Simulation summary

Q: What does r²SCAN give for Ag2HgSiTeSe3 [Pmn2_1, No. 31] (remark: doubtful: the gap is so narrow that the bands may be inverted)?
A: The CBM effective mass is 0.08 m0.

Q: What does vdW-DF-cx give for CuAlSn2O6 [R3, No. 146] (remark: doubtful: the average over energy may be far from the value at the Fermi level itself, and can even change the other way)?
A: The density of states within about 0.2 eV of the Fermi energy is 0.690 states/eV per atom.

Q: What does r²SCAN give for Li3ScAs2 [P-3m1]?
A: The V/N is 15.9 Å³ per atom.

Task: estimate the r²SCAN result for Ga3AlN3Sb [Cm, No. 8] (ε_biax = +1.2% in the (001) plane).
Answer: calculated bandgap energy 0.00 eV

Task: estimate the r2SCAN+rVV10 result for Mo3Te5Se [R3, No. 146].
Answer: ΔEf -0.28 eV per atom

Q: What does GFN1-xTB (tight binding) give for Cu2HgBrCl2I [P1, No. 1] (ε_biax = -0.8% in the (001) plane)?
A: The calculated bandgap energy is 2.23 eV.

Q: What does r²SCAN give for BeMg3Te4 [I-42m] (remark: without LO-TO splitting)?
A: The highest phonon wavenumber at q = 0 (without LO–TO splitting) is 411 cm^-1.

Q: What does LDA give for ZrMo3C4 [I4/mmm, No. 139] (keeping the ZrTa3C4 lattice)?
A: The density of states within about 0.2 eV of the Fermi energy is 0.611 states/eV per atom.